## NiCu3Ag2 (space group P-3m1, No. 164)
PET-OMat-S (machine-learned potential) results
lowest Γ-point phonon frequency excluding acoustic modes (imaginary reported as negative): 45.23 cm⁻¹

## NbMo5Ir2 (space group P-4m2, No. 115)
MACE-MPA-0 (machine-learned potential) results
bulk modulus B: 227 GPa

## Ag2Al2Se2TeS (space group P1, No. 1)
rev-vdW-DF2 results
volume: 25 Å³ per atom

## Y2ZrN2 (space group R-3m, No. 166)
r²SCAN+D3(BJ) results
lowest Γ-point phonon frequency excluding acoustic modes (imaginary reported as negative): 107.8 cm⁻¹

## Cd2PbS2Te (space group P3m1, No. 156)
MS1 results
electron effective mass: 0.28 m_e

## TiGaSi (space group Cmcm, No. 63), at a pressure of 12 GPa
hybrid DFT (HSE06) results
calculated bandgap energy: 0.0 eV

## SnGeCO6 (space group P312, No. 149)
DFT-PBEsol results
volume: 9 Å³ per atom

## SF6 (space group Im-3m), at 8 GPa
DFT (LDA) results
remark: without LO-TO splitting
top zone-centre optical mode: 915 cm⁻¹

## HfZn5 (space group Cmmm, No. 65)
MACE-MPA-0 (machine-learned potential) results
G_VRH: 44.34 GPa
Young's modulus (Voigt–Reuss–Hill average): 115.7 GPa
Poisson's ratio (Hill): 0.305
longitudinal sound velocity v_l (polycrystalline): 4.234 km/s
polycrystalline shear wave velocity: 2.243 km/s
Debye temperature from elastic constants: 297.0 K

## Mg2ScAg (space group P4mm)
DFT-PBEsol results
calculated bandgap energy: 0.0 eV

## BaNiZnBr6 (space group P312, No. 149)
DFT (LDA) results
E_form: -1.3 eV per atom

## Zr8AgAuGa2 (space group P422)
MACE-MPA-0 (machine-learned potential) results
polycrystalline shear wave velocity: 1.883 km/s
Debye temperature from elastic constants: 228.6 K

## Ca2CdBr6 (space group C2/m)
r²SCAN+D3(BJ) results
hole conductivity effective mass (directional harmonic mean): 0.994 m_e
max. Γ phonon freq. (computed cell): 242.1 cm⁻¹

## Ti3PtZn2 (space group P-3m1, No. 164)
WC results
density of electronic states g(E) within roughly 0.2 eV on either side of the Fermi level: 1.144 states/eV per atom

## Ca3PbF8 (space group Pm-3m, No. 221), under biaxial strain of +1.6% in the (001) plane, other dimensions fixed
HSE06+BSE results
binding energy of the first direct exciton: 1.459 eV
energy of the lowest optically active exciton: 5.555 eV
n at 589 nm including e–h interaction: 1.678

## Ag2CdSiS4 (space group Pmn21), +3.6% shear strain between [010] and [100]
PET-OMAD-S (machine-learned potential) results
strain energy per atom: 1.274 meV atom⁻¹
τ_shear: 0.527 GPa

## GaAlNAs (space group R3m)
PET-OMat-S (machine-learned potential) results
lowest Γ-point phonon frequency excluding acoustic modes (imaginary reported as negative): 57.90 cm⁻¹

## MgZr3Pt2PdAl2 (space group Amm2)
r²SCAN+SOC results
remark: doubtful: it includes the strain energy of another functional's geometry
E_form: -0.9 eV per atom

## ordered Mg0.75Zn0.25O (space group P-43m, No. 215), at a pressure of 16 GPa
DFT-PBEsol results
lowest Γ-point phonon frequency excluding acoustic modes (imaginary reported as negative): 167.9 cm⁻¹
lattice thermal conductivity (κ_xx + κ_yy + κ_zz)/3 at 300 K: 33.65 W/(m·K)
κ_l,avg (300 K, no isotope scattering): 35.96 W/(m·K)

## Cs2RbAsF6 (space group Fm-3m, No. 225)
HSE12s+SOC results
remark: without LO-TO splitting
top zone-centre optical mode: 491 cm⁻¹

## Cd6STe5 (space group C222)
r²SCANh results
calculated bandgap energy: 1.6 eV

## double perovskite Ba2MgMoO6
r²SCAN+D3(BJ) results
low-frequency dielectric constant: 22

## CaMg2P2 (space group P-3m1)
DFT-PBEsol results
low-frequency dielectric constant: 15

## zinc silicon nitride (space group I-42d, No. 122), at a pressure of 2.5 GPa
DFT (r2SCAN) results
relative volume change: -1.097 %

## BaSrPb2Br8 (space group P-1, No. 2)
hybrid DFT (HSE06) results
calculated bandgap energy: 3.8 eV

## Ti5Ir (space group Cmmm, No. 65)
DFT-PBEsol results
E_form: -0.4 eV per atom

## ordered Cd0.25Hg0.75Te (space group R3m, No. 160), at a pressure of 0.5 GPa
Stillinger-Weber (force field) results
volume: 33 Å³ per atom

## SnSi9 (space group I-4)
DFT-PBEsol results
C13: 58.32 GPa
C33: 143.5 GPa
C44: 67.74 GPa
Poisson's ratio (Hill): 0.234
empirical Vickers hardness estimate: 8.459 GPa
longitudinal sound velocity v_l (polycrystalline): 7.443 km/s

## LaTi2InC (space group P4/mmm, No. 123)
hybrid DFT (HSE06) results
lowest Γ-point phonon frequency excluding acoustic modes (imaginary reported as negative): -75.76 cm⁻¹

## WMoPt4 (space group P4/mmm)
TPSS results
volume: 15 Å³ per atom

## MnNiO2 (space group Cmmm), on the lattice of MgNiO2
PBEsol+DMFT results
largest persistent d-electron local moment in the paramagnet: 4.773 μB
largest instantaneous d-shell moment m_inst: 4.794 μB

## h-BN-type magnesium oxide, (11-20) biaxial strain, ε = +1.5%
rigid-ion Morse (force field) results
strain energy per atom: 2.239 meV atom⁻¹
average in-plane stress (tensile positive): 2.134 GPa